DFT results

With MACE-MPA-0 (machine-learned potential), we obtain for FePd2Cu (space group P4/mmm) (+0.75% uniaxial strain along [001]) a volume of 14 Å³ per atom.
Calculations on Sr2IrPtN2 (space group Pmmm) with HISS yield a volume of 18 Å³ per atom.